When Al substituting for As in Sc4GeAsTe2 (P2/m) (1 in 4) is calculated with HSE06 hybrid DFT, the DOS within ~0.4 eV of E_F is 0.212 states/eV per atom.